Simulation summary

crystal & symmetry & functional & remark & Sr$_2$PbSnO$_6$–Ca$_2$PbSnO$_6$ mixing energy (P21/c endmembers as reference) [meV/atom] \\
\hline
SrCaPbSnO6 & Pc & optB86b-vdW & doubtful: it includes the strain energy of another functional's geometry & 6.693 \\